Relaxed structures from a DFT study of the step O-H* + O-HfCl3* → (O)2HfCl2* + HCl (earlier: HfCl4 binds at O-H and loses Cl as HCl) on hydroxylated monoclinic ZrO2(-111), with 4.5 bridging OH per nm²

They can include metastable forms, forms that only their symmetry keeps from distorting, and reference structures, such as a clean host or a free molecule. Many lattices were held, and may come from another functional. Learned potentials proposed many of the starting structures, and made any amorphous part.

A slab (3 Cl, 11 H, 1 Hf, 78 O and 36 Zr atoms), relaxed in r2SCAN+rVV10 with the first 45 atoms held:
129
Lattice="11.9703 0 0 -4.9808 11.1149 0 0 0 23" pbc="T T F"
H 0.136 2.003 4.751
H 6.455 5.707 4.751
H 0.808 9.414 4.75
H 7.439 2.71 4.881
H 1.79 6.416 4.881
H -3.862 10.115 4.885
O -0.314 2.757 5.149
O 6.005 6.461 5.15
O 0.357 10.167 5.15
O 7.946 3.331 5.415
O 2.297 7.037 5.414
O -3.355 10.739 5.415
O 10.665 0.424 6.066
O 5.014 4.129 6.065
O -0.636 7.834 6.066
O 8.146 0.699 6.313
O 2.496 4.404 6.311
O -3.154 8.109 6.312
O 4.15 0.677 6.38
Zr 9.684 2.355 6.398
O -1.501 4.382 6.381
Zr 4.033 6.059 6.398
O 4.819 8.087 6.38
Zr -1.617 9.764 6.398
Zr 3.741 2.632 6.796
Zr 0.575 3.813 6.85
Zr -1.91 6.337 6.796
Zr 4.411 10.042 6.796
Zr 6.226 0.108 6.851
O 1.75 2.014 6.925
O 8.07 5.719 6.928
Zr 6.894 7.518 6.851
O 2.42 9.424 6.928
Zr 0.501 0.4 7.155
Zr 6.821 4.106 7.155
Zr 1.17 7.811 7.155
O 5.89 2.14 7.493
O 0.24 5.845 7.493
O 6.559 9.55 7.493
O -0.659 2.231 7.776
O 5.661 5.936 7.777
O 0.01 9.641 7.777
O 8.57 3.07 7.991
O 2.919 6.775 7.991
O -2.731 10.48 7.99
O 4.479 10.471 8.715
O 3.791 3.02 8.75
O -1.845 6.707 8.751
O 6.667 0.193 9.052
O 1.043 3.908 9.08
O 7.352 7.586 9.058
O 0.24 0.313 9.287
O 6.57 4.038 9.29
O 0.909 7.722 9.297
Zr 5.541 2.051 9.608
Zr -0.086 5.73 9.614
Zr 6.214 9.434 9.592
O 4.902 7.87 9.722
O 4.246 0.463 9.787
O -1.409 4.174 9.76
Zr -0.251 2.324 9.908
Zr 6.033 6.045 9.921
Zr 0.381 9.752 9.906
Zr 8.62 3.566 10.015
Zr 2.965 7.26 10
Zr -2.694 10.973 10.011
O 9.769 1.741 10.235
O 4.085 5.444 10.181
O -1.555 9.129 10.175
Zr 8.415 0.176 10.288
Zr -2.872 7.554 10.334
Zr 2.78 3.848 10.397
O 1.813 1.87 10.642
O 2.433 9.308 10.618
O 8.102 5.578 10.665
O 7.304 2.009 10.811
O -4.005 9.362 10.811
O 1.653 5.714 10.897
O 5.089 10.209 11.148
O 4.579 2.921 11.231
O -1.081 6.618 11.247
O -0.104 3.021 11.867
O 6.125 6.606 11.932
O 0.461 10.216 11.973
O 3.304 7.416 12.141
O -2.31 10.998 12.118
O 8.991 3.697 12.213
O 8.132 0.11 12.422
O 0.133 0.233 12.44
O 2.446 3.759 12.502
O -3.18 7.494 12.456
Zr 1.515 1.707 12.848
Zr 7.824 5.518 12.816
Zr 2.242 9.221 12.754
Zr -3.654 9.529 12.991
Zr 7.848 2.099 13.072
O 6.619 3.867 13.076
Zr 2.138 5.835 13.089
Zr 5.253 10.772 13.056
Zr 4.58 3.318 13.215
Zr -1.086 7.038 13.193
O 0.928 7.696 13.199
Zr -1.17 3.654 13.381
O 4.195 5.292 13.427
O 9.922 1.68 13.545
Zr 4.975 7.326 13.519
O 6.442 8.995 13.505
Zr -0.724 10.919 13.469
O 5.815 1.393 13.634
O 0.194 5.293 13.571
O 3.367 1.705 13.717
O -1.617 9.033 13.773
O 3.996 9.232 13.838
O -2.318 5.47 13.882
O 0.391 2.627 14.461
O 6.659 6.338 14.496
O -3.554 11.073 14.483
O 1.3 10.241 14.595
O 3.123 6.864 14.785
H 0.222 1.951 15.128
O 7.865 2.068 15.083
H 6.447 5.655 15.148
H 2.725 7.596 15.269
H 1.14 9.598 15.299
H -2.97 11.078 15.256
Hf 6.312 1.149 15.656
Cl 5.101 3.304 15.997
Cl 4.003 0.009 16.162
Cl 7.223 0.022 17.551

A slab (3 Cl, 11 H, 1 Hf, 78 O and 36 Zr atoms), relaxed in rev-vdW-DF2 with the first 45 atoms held:
129
Lattice="11.9703 0 0 -4.9808 11.1149 0 0 0 23" pbc="T T F"
H 0.136 2.003 4.751
H 6.455 5.707 4.751
H 0.808 9.414 4.75
H 7.439 2.71 4.881
H 1.79 6.416 4.881
H -3.862 10.115 4.885
O -0.314 2.757 5.149
O 6.005 6.461 5.15
O 0.357 10.167 5.15
O 7.946 3.331 5.415
O 2.297 7.037 5.414
O -3.355 10.739 5.415
O 10.665 0.424 6.066
O 5.014 4.129 6.065
O -0.636 7.834 6.066
O 8.146 0.699 6.313
O 2.496 4.404 6.311
O -3.154 8.109 6.312
O 4.15 0.677 6.38
Zr 9.684 2.355 6.398
O -1.501 4.382 6.381
Zr 4.033 6.059 6.398
O 4.819 8.087 6.38
Zr -1.617 9.764 6.398
Zr 3.741 2.632 6.796
Zr 0.575 3.813 6.85
Zr -1.91 6.337 6.796
Zr 4.411 10.042 6.796
Zr 6.226 0.108 6.851
O 1.75 2.014 6.925
O 8.07 5.719 6.928
Zr 6.894 7.518 6.851
O 2.42 9.424 6.928
Zr 0.501 0.4 7.155
Zr 6.821 4.106 7.155
Zr 1.17 7.811 7.155
O 5.89 2.14 7.493
O 0.24 5.845 7.493
O 6.559 9.55 7.493
O -0.659 2.231 7.776
O 5.661 5.936 7.777
O 0.01 9.641 7.777
O 8.57 3.07 7.991
O 2.919 6.775 7.991
O -2.731 10.48 7.99
O 4.475 10.468 8.724
O 3.787 3.019 8.758
O -1.848 6.706 8.759
O 6.671 0.193 9.058
O 1.047 3.909 9.087
O 7.355 7.587 9.063
O 0.237 0.311 9.298
O 6.569 4.036 9.3
O 0.907 7.72 9.307
Zr 5.542 2.05 9.614
Zr -0.086 5.73 9.621
Zr 6.214 9.433 9.598
O 4.9 7.868 9.731
O 4.243 0.461 9.797
O -1.41 4.172 9.771
Zr -0.247 2.326 9.919
Zr 6.037 6.046 9.933
Zr 0.384 9.752 9.918
Zr 8.616 3.558 10.026
Zr 2.961 7.254 10.011
Zr -2.698 10.966 10.024
O 9.771 1.736 10.246
O 4.086 5.44 10.192
O -1.556 9.125 10.185
Zr 8.414 0.171 10.309
Zr 2.778 3.845 10.416
Zr -2.874 7.55 10.353
O 2.433 9.304 10.633
O 1.812 1.867 10.658
O 8.102 5.574 10.68
O 7.3 2.004 10.834
O -4.01 9.358 10.833
O 1.65 5.71 10.919
O 4.578 2.914 11.248
O 5.089 10.2 11.168
O -1.077 6.615 11.267
O -0.11 3.015 11.889
O 6.122 6.603 11.953
O 0.457 10.21 11.994
O -2.306 10.996 12.141
O 8.994 3.693 12.233
O 3.307 7.416 12.163
O 8.128 0.104 12.45
O 0.131 0.225 12.465
O 2.442 3.751 12.528
O -3.181 7.489 12.481
Zr 7.823 5.514 12.84
Zr 2.24 9.217 12.78
Zr 1.512 1.7 12.876
Zr -3.653 9.527 13.021
Zr 7.847 2.096 13.104
O 6.616 3.863 13.1
Zr 2.14 5.832 13.117
Zr 5.248 10.762 13.084
Zr 4.576 3.307 13.238
Zr -1.089 7.03 13.221
O 0.928 7.693 13.236
Zr -1.17 3.647 13.416
O 4.195 5.287 13.451
O 6.439 8.987 13.539
Zr -0.722 10.913 13.507
O 9.922 1.671 13.582
O 0.194 5.286 13.602
Zr 4.974 7.32 13.553
O 5.816 1.389 13.664
O 3.364 1.699 13.76
O -1.621 9.027 13.813
O -2.322 5.462 13.921
O 3.99 9.227 13.883
O 0.392 2.623 14.503
O 6.661 6.332 14.534
O -3.565 11.071 14.521
O 1.295 10.237 14.633
O 3.127 6.847 14.829
O 7.865 2.085 15.122
H 0.222 1.935 15.172
H 6.452 5.644 15.197
H 2.725 7.586 15.319
H 1.131 9.584 15.343
H -2.964 11.081 15.296
Hf 6.308 1.158 15.704
Cl 5.085 3.311 16.032
Cl 3.992 0.004 16.205
Cl 7.221 0.036 17.607

A slab (3 Cl, 11 H, 1 Hf, 78 O and 36 Zr atoms), relaxed in PBEsol with the first 45 atoms held:
129
Lattice="11.9703 0 0 -4.9808 11.1149 0 0 0 23" pbc="T T F"
H 0.136 2.003 4.751
H 6.455 5.707 4.751
H 0.808 9.414 4.75
H 7.439 2.71 4.881
H 1.79 6.416 4.881
H -3.862 10.115 4.885
O -0.314 2.757 5.149
O 6.005 6.461 5.15
O 0.357 10.167 5.15
O 7.946 3.331 5.415
O 2.297 7.037 5.414
O -3.355 10.739 5.415
O 10.665 0.424 6.066
O 5.014 4.129 6.065
O -0.636 7.834 6.066
O 8.146 0.699 6.313
O 2.496 4.404 6.311
O -3.154 8.109 6.312
O 4.15 0.677 6.38
Zr 9.684 2.355 6.398
O -1.501 4.382 6.381
Zr 4.033 6.059 6.398
O 4.819 8.087 6.38
Zr -1.617 9.764 6.398
Zr 3.741 2.632 6.796
Zr 0.575 3.813 6.85
Zr -1.91 6.337 6.796
Zr 4.411 10.042 6.796
Zr 6.226 0.108 6.851
O 1.75 2.014 6.925
O 8.07 5.719 6.928
Zr 6.894 7.518 6.851
O 2.42 9.424 6.928
Zr 0.501 0.4 7.155
Zr 6.821 4.106 7.155
Zr 1.17 7.811 7.155
O 5.89 2.14 7.493
O 0.24 5.845 7.493
O 6.559 9.55 7.493
O -0.659 2.231 7.776
O 5.661 5.936 7.777
O 0.01 9.641 7.777
O 8.57 3.07 7.991
O 2.919 6.775 7.991
O -2.731 10.48 7.99
O 3.786 3.009 8.744
O -1.851 6.695 8.746
O 4.473 10.456 8.711
O 6.663 0.19 9.045
O 1.039 3.906 9.07
O 7.347 7.585 9.051
O 0.239 0.31 9.278
O 6.572 4.034 9.281
O 0.91 7.719 9.287
Zr 5.541 2.045 9.594
Zr -0.088 5.723 9.598
Zr 6.213 9.426 9.577
O 4.903 7.866 9.726
O 4.247 0.459 9.789
O -1.408 4.17 9.764
Zr -0.249 2.324 9.892
Zr 6.034 6.043 9.911
Zr 0.381 9.751 9.897
Zr 8.616 3.557 10.006
Zr 2.962 7.253 9.989
Zr -2.697 10.966 10.001
O 9.766 1.738 10.21
O 4.082 5.441 10.16
O -1.56 9.127 10.152
Zr 8.412 0.176 10.282
Zr -2.876 7.557 10.328
Zr 2.777 3.849 10.387
O 1.809 1.866 10.627
O 2.431 9.304 10.607
O 8.099 5.574 10.653
O 7.304 2.003 10.797
O -4.007 9.361 10.799
O 1.654 5.709 10.88
O 5.092 10.219 11.127
O 4.579 2.93 11.206
O -1.078 6.631 11.221
O -0.107 3.002 11.849
O 6.119 6.59 11.915
O 0.454 10.193 11.96
O 3.298 7.406 12.121
O -2.318 10.991 12.098
O 8.985 3.687 12.2
O 8.127 0.099 12.407
O 0.127 0.218 12.445
O -3.184 7.489 12.438
O 2.445 3.752 12.481
Zr 2.234 9.206 12.733
Zr 1.512 1.693 12.824
Zr 7.822 5.507 12.794
Zr -3.659 9.529 12.977
Zr 5.242 10.757 13.033
Zr 7.848 2.091 13.057
O 6.619 3.857 13.065
Zr 2.14 5.83 13.064
Zr 4.577 3.307 13.186
Zr -1.088 7.027 13.161
O 0.93 7.683 13.197
Zr -1.171 3.642 13.354
O 4.188 5.281 13.406
Zr -0.734 10.907 13.447
O 9.915 1.669 13.522
O 0.191 5.282 13.532
Zr 4.968 7.314 13.492
O 6.434 8.987 13.484
O 5.809 1.385 13.596
O 3.368 1.697 13.684
O -1.623 9.025 13.744
O -2.313 5.463 13.843
O 3.99 9.217 13.812
O 0.379 2.612 14.43
O 6.646 6.321 14.464
O -3.538 11.075 14.459
O 1.286 10.239 14.568
O 3.135 6.852 14.753
H 0.207 1.908 15.083
O 7.858 2.054 15.061
H 6.407 5.61 15.093
H 2.733 7.61 15.213
H -2.906 11.089 15.215
H 1.108 9.602 15.288
Hf 6.29 1.146 15.618
Cl 5.085 3.288 15.955
Cl -0.999 11.11 16.113
Cl 7.145 0.025 17.536

A slab (2 Cl, 10 H, 1 Hf, 78 O and 36 Zr atoms), relaxed in r2SCAN+rVV10 with the first 45 atoms held:
127
Lattice="11.9703 0 0 -4.9808 11.1149 0 0 0 23" pbc="T T F"
H 0.136 2.003 4.751
H 6.455 5.707 4.751
H 0.808 9.414 4.75
H 7.439 2.71 4.881
H 1.79 6.416 4.881
H -3.862 10.115 4.885
O -0.314 2.757 5.149
O 6.005 6.461 5.15
O 0.357 10.167 5.15
O 7.946 3.331 5.415
O 2.297 7.037 5.414
O -3.355 10.739 5.415
O 10.665 0.424 6.066
O 5.014 4.129 6.065
O -0.636 7.834 6.066
O 8.146 0.699 6.313
O 2.496 4.404 6.311
O -3.154 8.109 6.312
O 4.15 0.677 6.38
Zr 9.684 2.355 6.398
O -1.501 4.382 6.381
Zr 4.033 6.059 6.398
O 4.819 8.087 6.38
Zr -1.617 9.764 6.398
Zr 3.741 2.632 6.796
Zr 0.575 3.813 6.85
Zr -1.91 6.337 6.796
Zr 4.411 10.042 6.796
Zr 6.226 0.108 6.851
O 1.75 2.014 6.925
O 8.07 5.719 6.928
Zr 6.894 7.518 6.851
O 2.42 9.424 6.928
Zr 0.501 0.4 7.155
Zr 6.821 4.106 7.155
Zr 1.17 7.811 7.155
O 5.89 2.14 7.493
O 0.24 5.845 7.493
O 6.559 9.55 7.493
O -0.659 2.231 7.776
O 5.661 5.936 7.777
O 0.01 9.641 7.777
O 8.57 3.07 7.991
O 2.919 6.775 7.991
O -2.731 10.48 7.99
O 3.782 2.996 8.745
O -1.843 6.7 8.745
O 4.469 10.428 8.743
O 6.664 0.179 9.067
O 1.04 3.907 9.07
O 7.351 7.591 9.061
O 0.247 0.307 9.289
O 6.556 4.021 9.29
O 0.911 7.727 9.301
Zr 5.548 2.04 9.614
Zr -0.082 5.729 9.612
Zr 6.202 9.44 9.595
O 4.246 0.451 9.844
O -1.409 4.178 9.784
O 4.915 7.882 9.79
Zr -0.265 2.337 9.866
Zr 6.04 6.033 9.925
Zr 0.4 9.741 9.941
Zr 8.605 3.536 10.028
Zr 2.962 7.264 10.007
Zr -2.674 10.952 10.01
O 9.759 1.738 10.175
O 4.083 5.445 10.152
O -1.58 9.123 10.176
Zr 8.426 0.178 10.337
Zr -2.871 7.521 10.314
Zr 2.794 3.865 10.373
O 1.782 1.853 10.63
O 8.097 5.545 10.647
O 2.482 9.3 10.62
O 7.298 1.98 10.803
O -4.027 9.361 10.849
O 1.65 5.718 10.877
O 4.555 2.925 11.217
O -1.077 6.625 11.231
O 5.277 10.373 11.222
O -0.182 2.878 11.867
O 6.102 6.513 11.937
O 0.448 10.084 11.982
O 8.943 3.637 12.232
O 3.278 7.385 12.154
O -2.456 11 12.188
O 8.13 0.056 12.437
O -3.206 7.397 12.407
O 2.404 3.768 12.452
Zr 1.491 1.767 12.774
Zr 7.797 5.444 12.819
Zr 2.222 9.187 12.783
Zr -3.652 9.388 12.936
O 6.587 3.823 13.137
Zr 2.11 5.818 13.097
Zr 7.764 2.02 13.182
Zr 4.542 3.272 13.223
Zr -1.11 6.992 13.188
Zr 5.254 10.716 13.184
O 0.292 0.135 13.328
O 0.898 7.646 13.253
Zr -1.227 3.601 13.392
O 4.16 5.251 13.433
O 5.72 1.377 13.509
O 0.149 5.236 13.486
Zr 4.966 7.257 13.537
O 6.455 8.849 13.496
Zr -0.748 10.95 13.535
O 9.896 1.643 13.614
O 3.228 1.734 13.738
O -1.75 8.981 13.769
O -2.343 5.428 13.891
O 4.033 9.186 13.85
O 0.397 2.676 14.463
O 6.642 6.264 14.514
O 1.447 10.144 14.596
O 3.103 6.836 14.794
O 7.713 1.806 15.11
H 0.185 1.982 15.098
H 6.412 5.554 15.132
H 1.047 9.514 15.21
H 2.707 7.572 15.274
O 4.295 0.038 15.469
Hf 6.025 0.986 15.741
Cl 4.968 3.249 15.962
Cl 6.66 0.172 17.866

A slab (2 Cl, 10 H, 1 Hf, 78 O and 36 Zr atoms), relaxed in rev-vdW-DF2 with the first 45 atoms held:
127
Lattice="11.9703 0 0 -4.9808 11.1149 0 0 0 23" pbc="T T F"
H 0.136 2.003 4.751
H 6.455 5.707 4.751
H 0.808 9.414 4.75
H 7.439 2.71 4.881
H 1.79 6.416 4.881
H -3.862 10.115 4.885
O -0.314 2.757 5.149
O 6.005 6.461 5.15
O 0.357 10.167 5.15
O 7.946 3.331 5.415
O 2.297 7.037 5.414
O -3.355 10.739 5.415
O 10.665 0.424 6.066
O 5.014 4.129 6.065
O -0.636 7.834 6.066
O 8.146 0.699 6.313
O 2.496 4.404 6.311
O -3.154 8.109 6.312
O 4.15 0.677 6.38
Zr 9.684 2.355 6.398
O -1.501 4.382 6.381
Zr 4.033 6.059 6.398
O 4.819 8.087 6.38
Zr -1.617 9.764 6.398
Zr 3.741 2.632 6.796
Zr 0.575 3.813 6.85
Zr -1.91 6.337 6.796
Zr 4.411 10.042 6.796
Zr 6.226 0.108 6.851
O 1.75 2.014 6.925
O 8.07 5.719 6.928
Zr 6.894 7.518 6.851
O 2.42 9.424 6.928
Zr 0.501 0.4 7.155
Zr 6.821 4.106 7.155
Zr 1.17 7.811 7.155
O 5.89 2.14 7.493
O 0.24 5.845 7.493
O 6.559 9.55 7.493
O -0.659 2.231 7.776
O 5.661 5.936 7.777
O 0.01 9.641 7.777
O 8.57 3.07 7.991
O 2.919 6.775 7.991
O -2.731 10.48 7.99
O 3.778 2.996 8.753
O -1.846 6.696 8.753
O 4.466 10.427 8.75
O 6.668 0.18 9.073
O 1.044 3.908 9.076
O 7.354 7.592 9.067
O 0.245 0.305 9.299
O 6.554 4.02 9.299
O 0.909 7.725 9.311
Zr 5.548 2.039 9.62
Zr -0.082 5.727 9.619
Zr 6.202 9.44 9.6
O 4.243 0.451 9.85
O -1.412 4.177 9.795
O 4.912 7.881 9.8
Zr -0.262 2.338 9.878
Zr 6.043 6.034 9.937
Zr 8.6 3.531 10.04
Zr 2.957 7.258 10.018
Zr 0.402 9.742 9.954
Zr -2.678 10.947 10.02
O 9.76 1.734 10.185
O 4.083 5.441 10.163
O -1.58 9.119 10.185
Zr -2.872 7.517 10.333
Zr 8.423 0.175 10.355
Zr 2.793 3.86 10.393
O 1.781 1.851 10.646
O 2.482 9.298 10.635
O 8.097 5.542 10.663
O 7.294 1.976 10.824
O 1.646 5.714 10.899
O -4.03 9.358 10.869
O 4.555 2.918 11.236
O 5.277 10.369 11.241
O -1.074 6.621 11.251
O -0.188 2.874 11.889
O 6.098 6.511 11.957
O 0.442 10.082 12
O 3.28 7.386 12.176
O -2.449 11 12.207
O 8.944 3.634 12.254
O -3.207 7.392 12.433
O 8.126 0.054 12.464
O 2.401 3.762 12.479
Zr 1.489 1.762 12.798
Zr 7.794 5.439 12.844
Zr 2.217 9.186 12.805
Zr -3.648 9.389 12.961
Zr 2.112 5.818 13.125
Zr 7.761 2.017 13.219
Zr 4.535 3.262 13.248
O 6.582 3.82 13.167
Zr -1.114 6.984 13.215
Zr 5.251 10.709 13.21
O 0.897 7.645 13.287
O 0.293 0.132 13.361
Zr -1.228 3.595 13.429
O 5.718 1.372 13.538
O 0.15 5.231 13.52
O 4.161 5.248 13.456
O 6.455 8.845 13.526
Zr 4.966 7.254 13.569
Zr -0.747 10.947 13.577
O 9.895 1.637 13.654
O 3.222 1.727 13.782
O -1.753 8.977 13.807
O -2.348 5.421 13.931
O 4.025 9.183 13.892
O 0.401 2.673 14.503
O 6.643 6.262 14.551
O 1.433 10.141 14.628
O 3.107 6.821 14.836
H 0.193 1.973 15.148
O 7.711 1.817 15.155
H 6.415 5.548 15.182
H 1.036 9.5 15.249
H 2.707 7.564 15.323
O 4.284 0.036 15.521
Hf 6.018 0.994 15.798
Cl 4.957 3.26 15.993
Cl 6.668 0.187 17.927

A slab (2 Cl, 10 H, 1 Hf, 78 O and 36 Zr atoms), relaxed in PBEsol with the first 45 atoms held:
127
Lattice="11.9703 0 0 -4.9808 11.1149 0 0 0 23" pbc="T T F"
H 0.136 2.003 4.751
H 6.455 5.707 4.751
H 0.808 9.414 4.75
H 7.439 2.71 4.881
H 1.79 6.416 4.881
H -3.862 10.115 4.885
O -0.314 2.757 5.149
O 6.005 6.461 5.15
O 0.357 10.167 5.15
O 7.946 3.331 5.415
O 2.297 7.037 5.414
O -3.355 10.739 5.415
O 10.665 0.424 6.066
O 5.014 4.129 6.065
O -0.636 7.834 6.066
O 8.146 0.699 6.313
O 2.496 4.404 6.311
O -3.154 8.109 6.312
O 4.15 0.677 6.38
Zr 9.684 2.355 6.398
O -1.501 4.382 6.381
Zr 4.033 6.059 6.398
O 4.819 8.087 6.38
Zr -1.617 9.764 6.398
Zr 3.741 2.632 6.796
Zr 0.575 3.813 6.85
Zr -1.91 6.337 6.796
Zr 4.411 10.042 6.796
Zr 6.226 0.108 6.851
O 1.75 2.014 6.925
O 8.07 5.719 6.928
Zr 6.894 7.518 6.851
O 2.42 9.424 6.928
Zr 0.501 0.4 7.155
Zr 6.821 4.106 7.155
Zr 1.17 7.811 7.155
O 5.89 2.14 7.493
O 0.24 5.845 7.493
O 6.559 9.55 7.493
O -0.659 2.231 7.776
O 5.661 5.936 7.777
O 0.01 9.641 7.777
O 8.57 3.07 7.991
O 2.919 6.775 7.991
O -2.731 10.48 7.99
O 3.778 2.987 8.74
O -1.846 6.689 8.74
O 4.465 10.419 8.737
O 6.659 0.179 9.059
O 1.037 3.906 9.06
O 7.347 7.59 9.052
O 0.249 0.306 9.28
O 6.557 4.019 9.28
O 0.912 7.725 9.292
Zr 5.546 2.035 9.601
Zr -0.083 5.721 9.597
Zr 6.198 9.432 9.579
O 4.245 0.45 9.843
O -1.41 4.176 9.782
O 4.914 7.879 9.785
Zr -0.263 2.338 9.855
Zr 6.041 6.033 9.913
Zr 0.401 9.742 9.93
Zr 8.601 3.532 10.019
Zr 2.958 7.259 9.996
Zr -2.678 10.95 9.999
O 4.081 5.444 10.135
O 9.758 1.738 10.159
O -1.583 9.124 10.16
Zr 8.423 0.181 10.329
Zr -2.872 7.526 10.306
Zr 2.794 3.869 10.367
O 1.776 1.855 10.619
O 8.094 5.543 10.636
O 2.479 9.3 10.606
O 7.299 1.978 10.785
O -4.025 9.362 10.831
O 1.651 5.716 10.862
O 4.555 2.932 11.197
O -1.077 6.634 11.208
O 5.275 10.381 11.197
O -0.182 2.884 11.848
O 6.095 6.505 11.917
O 0.447 10.077 11.964
O 3.275 7.383 12.131
O 8.934 3.635 12.22
O -2.469 11.007 12.172
O 8.128 0.056 12.419
O 2.403 3.769 12.437
O -3.212 7.397 12.387
Zr 1.483 1.768 12.753
Zr 7.792 5.439 12.796
Zr 2.219 9.183 12.759
Zr -3.652 9.394 12.909
O 6.584 3.822 13.13
Zr 2.115 5.827 13.074
Zr 7.762 2.02 13.166
Zr 4.535 3.269 13.201
Zr -1.114 6.99 13.156
O 0.901 7.645 13.241
Zr 5.251 10.715 13.152
O 0.286 0.136 13.313
Zr -1.228 3.607 13.367
O 4.156 5.252 13.414
O 5.715 1.378 13.476
O 0.149 5.238 13.462
Zr 4.965 7.259 13.508
O 6.452 8.854 13.468
Zr -0.752 10.957 13.5
O 9.893 1.644 13.589
O 3.226 1.734 13.711
O -1.752 8.983 13.726
O 4.033 9.185 13.817
O -2.339 5.432 13.854
O 0.375 2.665 14.437
O 6.63 6.26 14.481
O 1.45 10.143 14.572
O 3.118 6.844 14.759
H 0.115 1.93 15.022
O 7.711 1.795 15.086
H 6.369 5.523 15.072
H 2.722 7.609 15.215
H 0.982 9.523 15.165
O 4.29 0.018 15.43
Hf 6.014 0.986 15.707
Cl 4.962 3.241 15.914
Cl 6.616 0.227 17.855
